DFT results

| compound | system | functional | remark | ⁷¹Ga quadrupolar coupling constant C_Q [MHz] |
|---|---|---|---|---|
| amorphous InGaZnO4 (cooled at 3 K/ps) | Ga atom (bonded to 5 O at 1.85 to 2.22 Å), defect-free, quenched sample 2 | HSE06 on r2SCAN geometries | such values missed their lab check; a learned potential made the glass | -18.3 |